NaCa3SbO6 (R-3c) by DFT-r2SCAN => bulk modulus 101 GPa